First-principles data

| Formula | Symmetry | System | Functional | Remark | Result |
|---|---|---|---|---|---|
| monoclinic Rb5H3Cl2 | C2/m | (010) facet, 8.7 Å thick | hybrid DFT (HSE06) | doubtful: the cells may differ in a second way, such as a distortion that only some of them made, so their differences needn't come from the stated change | calculated band gap 3.5 eV |
| tetragonal CuHg2BS4 | I-4 | Hg-site Zn (site 1 of 2), substituted fraction x = 1/8 | r²SCAN+D3(BJ)-ATM | - | substitution energy -1.5 eV |
| tetragonal WO3 | P4/ncc | Ir substituting for W, 1 in 8 | hybrid DFT (HSE06) | doubtful: it includes the strain energy of another functional's geometry | substitution energy 8.0 eV |
| monoclinic Mg2RuCoSb2 | C2/c | neutral Ru-on-Sb antisite, 24-atom supercell | SOGGA | - | density of states within about 0.4 eV of the Fermi level 0.658 states/eV per atom; spin polarisation near the Fermi level -1.86 %; net spin moment of the cell 3.178 μB; largest spin moment on one atom 0.817 μB |
| tetragonal Hf5NbFe4 | P4/mmm | (110) facet, 6.6 Å thick | hybrid DFT (HSE06) | - | calculated band gap 0.0 eV |
| Cr3Rh4 | I4/mmm | (100) surface, 5.3 Å film | DFT (LDA) | doubtful: the cells may differ in a second way, such as a distortion that only some of them made, so their differences needn't come from the stated change | work function 4.8 eV |
| YScMn2CSi2 | Cm | (010) surface, 7.4 Å film | r²SCAN+rVV10 | - | calculated band gap 0.0 eV |
| triclinic BaRh2Si9 | P-1 | neutral H interstitial, 48-atom supercell | r²SCAN+SOC | - | calculated gap between filled and empty levels 0.000 eV |
| Sn4S3Se2Te3 | P3m1 | neutral S vacancy (site 1 of 3), 36-atom cell | rVV10 | - | density of states within about 0.4 eV of the Fermi level 0.382 states/eV per atom |
| Mn3Co2Ge3 | P63/mcm | - | MACE-MPA-0 (machine-learned potential) | - | energy of formation -0.2 eV/atom |
| hexagonal Ca3SeC3 | P-6m2 | (11-20) facet, 4.0 Å thick | sX-LDA | - | calculated smallest direct gap 1.027 eV |
| rhombohedral BaCa6 | R-3 | (10-10) facet, 14.2 Å thick | DFT (r2SCAN) | - | density of states within about 0.2 eV of the Fermi level 1.339 states/eV per atom |
| Pd13Au3 | Amm2 | Li substituting for Pd (site 1 of 7), 1 in 26 | DFT (r2SCAN) | - | density of states within about 0.4 eV of the Fermi level 1.331 states/eV per atom |
| monoclinic Li2NiCuO4 | P2/m | Ni-site Co, substituted fraction x = 1/4 | DFT (PBEsol) | doubtful | substitution energy -0.5 eV |
| NiTa2S6 | C2/m | - | rVV10 | - | energy of formation -1.0 eV/atom |
| monoclinic Zr2Ti3NbN6 | Pm | neutral Zr-on-Ti antisite (site 2 of 3), supercell size: 24 atoms, reference: pure elements | hybrid DFT (HSE06) | doubtful: it includes the strain energy of another functional's geometry | defect formation energy -0.1 eV |